According to SevenNet-0 (machine-learned potential), ScRbTe<sub>2</sub> in P6<sub>3</sub>/mmc (remark: without LO-TO splitting) has a highest zone-center phonon of 197 cm-1.
According to PBEsol, AlAg<sub>6</sub>Ni in P4/mmm (remark: without LO-TO splitting) has a highest zone-center phonon of 210 cm-1.
According to HSE06, Pd<sub>5</sub>La in F-43m (remark: without LO-TO splitting) has a highest zone-center phonon of 272 cm-1.
At the PET-OMat-S (machine-learned potential) level, NiPtIn3 in P2/m (remark: without LO-TO splitting) shows a highest zone-center phonon of 194 cm-1.
At the PET-OMat-S (machine-learned potential) level, MnFePdNi9 in P4mm (remark: without LO-TO splitting) shows a highest zone-center phonon of 280 cm-1.
According to BLYP, tetragonal TlSe (remark: without LO-TO splitting) has a highest zone-center phonon of 170 cm-1.
At the PET-MAD-S 1.6 (machine-learned potential) level, AuSn<sub>3</sub>Ag<sub>12</sub> in Fmm2 (remark: without LO-TO splitting) shows a highest zone-center phonon of 151 cm-1.
According to HSE06, ZrGe<sub>3</sub> in Cmcm (remark: without LO-TO splitting) has a highest zone-center phonon of 275 cm-1.
According to SevenNet-0 (machine-learned potential), MoSiC<sub>2</sub> in R3m (remark: without LO-TO splitting) has a highest zone-center phonon of 852 cm-1.
According to MACE-MPA-0 (machine-learned potential), Al<sub>4</sub>GaPAs<sub>4</sub> in Imm2 (remark: without LO-TO splitting) has a highest zone-center phonon of 398 cm-1.
At the SevenNet-0 (machine-learned potential) level, Ga<sub>2</sub>IrBa in Cmmm (remark: without LO-TO splitting) shows a highest zone-center phonon of 194 cm-1.
At the MACE-MPA-0 (machine-learned potential) level, PrLiS<sub>2</sub> in R-3m (remark: without LO-TO splitting) shows a highest zone-center phonon of 269 cm-1.